| crystal | space group | case | functional | distance between the Cu-I neighbours that the load stretches most (at 0% shear strain) [Å] | distance between the Cu-I neighbours that the load stretches most (at 1.4% shear strain) [Å] | distance between the Cu-I neighbours that the load stretches most (at 3.5% shear strain) [Å] | distance between the Cu-I neighbours that the load stretches most (at 7% shear strain) [Å] | distance between the Cu-I neighbours that the load stretches most (at 10.5% shear strain) [Å] | distance between the Cu-I neighbours that the load stretches most (at 14% shear strain) [Å] |
|---|---|---|---|---|---|---|---|---|---|
| copper(I) iodide (CuI) | F-43m, No. 216 | in shear on (111) along [-1-12], other stresses relaxed | DFT (r2SCAN) | 2.604 | 2.604 | 2.606 | 2.609 | 2.616 | 2.626 |